DFT results

non-defective Si–O bond near the monoclinic HfO$_{2}$(001)/amorphous SiO$_{2}$ interface, 0.6 Å into the amorphous SiO2 from interface 1, total charge 0, reaction: Si-O + a free H atom → Si• + H-O; r2SCAN + transition-state theory with a kT/h prefactor (remark: one path at one site in one model; the bonds that change differ from those named; not checked against measurements); base-10 logarithm of the zero-point-corrected forward rate in s⁻¹ at 125 °C 6.2; base-10 logarithm of the zero-point-corrected forward rate in s⁻¹ at 400 °C 9.2; common logarithm of the zero-point-corrected back-reaction rate in s⁻¹ at 125 °C 10.0; common logarithm of the zero-point-corrected back-reaction rate in s⁻¹ at 400 °C 11.4